Within rev-vdW-DF2, GaB3N2Sb2 in Pm is found to have a B-site bond distance averaged over the first neighbor shell of 1.566 Å.

Within HSE06, monoclinic As3B7N2P2 in Cm, No. 8 is found to have a B-site bond distance averaged over the first neighbor shell of 1.866 Å.